Calculated properties

Within r2SCAN, CoNiPt2Se8 (P1) (remark: doubtful: it includes the strain energy of another functional's geometry) is found to have an enthalpy of mixing ΔH_mix from the P1 end members CoPtSe4 and NiPtSe4 of -8.812 meV/atom. Within r2SCAN, Co3NiPt4Se16 (P1) (remark: doubtful: it includes the strain energy of another functional's geometry) is found to have an enthalpy of mixing ΔH_mix from the P1 end members CoPtSe4 and NiPtSe4 of -5.818 meV/atom.